Calculated properties

We ran DFT-LDA on a 2D sheet of WSSe [P-3m1] (layer count 4) and found that its hole mass (harmonic mean over directions) is 0.645 m_e.

When SnSiGe2S8 [C2] is calculated with r2SCAN+rVV10, the hole mass (harmonic mean over directions) is 0.908 m_e.

We ran PBE+D3(BJ) on SnGeS2Se2 [Pm] (remark: doubtful: the gap is so narrow that the bands may be inverted) and found that its hole mass (harmonic mean over directions) is 0.580 m_e.

We ran DFT (PBE) on VScCa2O6 [I4/m] (remark: doubtful) and found that its hole mass (harmonic mean over directions) is 2.241 m_e.